Calculated properties

We ran DFT (PBEsol) on Sr2Cu3AgTe4 in C222 (remark: doubtful: the cell and its end members may not have kept one structure) and found that its excess enthalpy over a mechanical mixture of I4/mmm SrAg₂Te₂ and I4/mmm SrCu₂Te₂ is 16.61 meV per atom.